According to r²SCAN+rVV10//rev-vdW-DF2, scission of surface-bound RhCl(CO)2 into surface-bound RhCl(CO) and CO on Rh(111) predosed with Cl to 6.0 atoms/nm² (1.01 nm² cell) (remark: the same calculation in rev-vdW-DF2 missed its lab check on clean surfaces' barriers; any barrier to entering the layer is left out; the slab's lower magnetic state isn't used) has an energy of the transition state relative to the gas-phase reactant of -2.11 eV.